- Au2PdF8 in C2/m, No. 12: r2SCAN+rVV10 effective electron mass at 4° to the [10−1] direction 0.27 mₑ, effective electron mass at 29° to the [101] direction 8.5 mₑ, m_e*[010] 16 mₑ
- WFeLaCaO6 in P1, No. 1: r2SCAN+U effective electron mass at 3° to the [110] direction 1.6 mₑ, conduction-band effective mass at 6° from the normal to the (001) plane 8.6 mₑ, effective electron mass at 6° to the [1−10] direction 34 mₑ